1. gas-phase reaction HfCl3(OMe) → HfHCl3 + HCHO: transition-state theory on PBE0-D3(BJ) (remark: not checked against measurements; the saddle lies below the separated products) log10 of the high-pressure rate constant in s⁻¹ (200 °C) -15.3, log10 of the high-pressure rate constant in s⁻¹ (300 °C) -10.2, log10 of the high-pressure rate constant in s⁻¹ (400 °C) -6.5
2. gas-phase reaction SeH(hmds) → Se + SiMe3(NHSiMe3), hmds: bis(trimethylsilyl)amido: transition-state theory on ωB97M-V//PBE0-D3(BJ) (remark: not checked against measurements; the products need a change of spin) log10 of the high-pressure rate constant in s⁻¹ (200 °C) -3.2, log10 of the high-pressure rate constant in s⁻¹ (300 °C) -0.3, log10 of the high-pressure rate constant in s⁻¹ (400 °C) 1.6
3. gas-phase reaction ZnH(hmds) → Zn + SiMe3(NHSiMe3), hmds: bis(trimethylsilyl)amido: transition-state theory on PBE0-D3(BJ) (remark: not checked against measurements) log10 of the high-pressure rate constant in s⁻¹ (200 °C) -17.2, log10 of the high-pressure rate constant in s⁻¹ (300 °C) -11.8, log10 of the high-pressure rate constant in s⁻¹ (400 °C) -8.0
4. gas-phase reaction Ge(OEt)2 → GeH(OEt) + MeCHO: transition-state theory on CCSD(T)//ωB97M-V (remark: not checked against measurements; the saddle lies below the separated products) log10 of the high-pressure rate constant in s⁻¹ (200 °C) -3.7, log10 of the high-pressure rate constant in s⁻¹ (300 °C) -0.7, log10 of the high-pressure rate constant in s⁻¹ (400 °C) 1.4
5. the gas-phase reaction SnH3(NMe2) → SnH4 + MeN=CH2: transition-state theory on ωB97M-V//PBE0-D3(BJ) (remark: not checked against measurements) log10 of the high-pressure rate constant in s⁻¹ (200 °C) -16.2, log10 of the high-pressure rate constant in s⁻¹ (300 °C) -11.0, log10 of the high-pressure rate constant in s⁻¹ (400 °C) -7.4
6. gas-phase reaction InH2Ph → InH + C6H6: transition-state theory on ωB97M-V//PBE0-D3(BJ) (remark: not checked against measurements) log10 of the high-pressure rate constant in s⁻¹ (200 °C) -13.2, log10 of the high-pressure rate constant in s⁻¹ (300 °C) -8.6, log10 of the high-pressure rate constant in s⁻¹ (400 °C) -5.3
7. gas-phase reaction GaMe2(iPr) → GaHMe2 + propene: transition-state theory on PBE0-D3(BJ) (remark: not checked against measurements) log10 of the high-pressure rate constant in s⁻¹ (200 °C) -3.5, log10 of the high-pressure rate constant in s⁻¹ (300 °C) -0.7, log10 of the high-pressure rate constant in s⁻¹ (400 °C) 1.3
8. gas-phase reaction Be(NEt2)2 → Be(NHEt)(NEt2) + C2H4: transition-state theory on PBE0-D3(BJ) (remark: not checked against measurements) log10 of the high-pressure rate constant in s⁻¹ (200 °C) -17.9, log10 of the high-pressure rate constant in s⁻¹ (300 °C) -12.4, log10 of the high-pressure rate constant in s⁻¹ (400 °C) -8.5
9. gas-phase reaction SiMe3(OEt) → SiMe3(OH) + C2H4: transition-state theory on r2SCAN-D4//PBE0-D3(BJ) (remark: not checked against measurements) log10 of the high-pressure rate constant in s⁻¹ (200 °C) -14.2, log10 of the high-pressure rate constant in s⁻¹ (300 °C) -9.3, log10 of the high-pressure rate constant in s⁻¹ (400 °C) -5.8
10. gas-phase reaction SiHMe(OEt)2 → SiHMe(OH)(OEt) + C2H4: transition-state theory on PBE0-D3(BJ) (remark: not checked against measurements) log10 of the high-pressure rate constant in s⁻¹ (200 °C) -15.4, log10 of the high-pressure rate constant in s⁻¹ (300 °C) -10.4, log10 of the high-pressure rate constant in s⁻¹ (400 °C) -6.8
11. gas-phase reaction SnCl3(OiPr) → SnHCl3 + Me2CO: transition-state theory on ωB97M-V//PBE0-D3(BJ) (remark: not checked against measurements) log10 of the high-pressure rate constant in s⁻¹ (200 °C) -7.7, log10 of the high-pressure rate constant in s⁻¹ (300 °C) -4.1, log10 of the high-pressure rate constant in s⁻¹ (400 °C) -1.5
12. gas-phase reaction V(OiPr)4 → VH(OiPr)3 + Me2CO: transition-state theory on r2SCAN-D4//PBE0-D3(BJ) (remark: not checked against measurements; the saddle lies below the separated products) log10 of the high-pressure rate constant in s⁻¹ (200 °C) -6.7, log10 of the high-pressure rate constant in s⁻¹ (300 °C) -3.1, log10 of the high-pressure rate constant in s⁻¹ (400 °C) -0.5
13. gas-phase reaction CoHI → Co + HI: transition-state theory on PBE0-D3(BJ)//ωB97M-V (remark: not checked against measurements; the saddle lies below the separated products; spin-orbit coupling is treated only roughly) log10 of the high-pressure rate constant in s⁻¹ (200 °C) -8.7, log10 of the high-pressure rate constant in s⁻¹ (300 °C) -4.6, log10 of the high-pressure rate constant in s⁻¹ (400 °C) -1.8
14. gas-phase reaction GaMe2(NMe2) → GaHMe2 + MeN=CH2: transition-state theory on ωB97M(2)//PBE0-D3(BJ) (remark: not checked against measurements) log10 of the high-pressure rate constant in s⁻¹ (200 °C) -5.5, log10 of the high-pressure rate constant in s⁻¹ (300 °C) -2.2, log10 of the high-pressure rate constant in s⁻¹ (400 °C) 0.2
15. the gas-phase reaction W(NEt2)5 → WH(NEt2)4 + EtN=CHMe: transition-state theory on ωB97M-V//PBE0-D3(BJ) (remark: not checked against measurements) log10 of the high-pressure rate constant in s⁻¹ (200 °C) -4.0, log10 of the high-pressure rate constant in s⁻¹ (300 °C) -0.9, log10 of the high-pressure rate constant in s⁻¹ (400 °C) 1.2
16. gas-phase reaction Nb(NtBu)(NEt2)3 → Nb(NtBu)(NHEt)(NEt2)2 + C2H4: transition-state theory on ωB97M(2)//PBE0-D3(BJ) (remark: not checked against measurements) log10 of the high-pressure rate constant in s⁻¹ (200 °C) -16.9, log10 of the high-pressure rate constant in s⁻¹ (300 °C) -11.6, log10 of the high-pressure rate constant in s⁻¹ (400 °C) -7.8